Calculated properties

formula & space group & functional & remark & net spin moment [Bohr magnetons per atom] \\
\hline
Ni2Pd3Cu & P4mm & r²SCAN & the magnetic order is undecided & 0.0 \\
AlGeSiTe & P-3m1 & r2SCAN+rVV10 & - & 0.0 \\
LaNbS3 & Pnma & r2SCAN+rVV10 & - & 0.0 \\
As2CrSnSr & P4/nmm & r²SCAN & - & 0.0 \\
HoSnTi3 & I4/mmm & r²SCAN & 4f moments left out & 0.0 \\
Pt3SiY2 & Cm & r²SCAN & - & 0.0 \\
CuFeO4Y & P2/m & r2SCAN+U & - & 0.0 \\
BiPV6 & F4_132 & r²SCAN & - & 0.0 \\
Pd4Sb4TiY3 & P-43m & r²SCAN & the magnetic order is undecided & 0.0 \\
γ-diindium triselenide & - & r2SCANh & - & 0.0 \\
LiCaNdF6 & P3 & r²SCAN & 4f moments left out & 0.0 \\
hafnium carbonate & I-42d & r2SCAN+rVV10 & - & 0.0 \\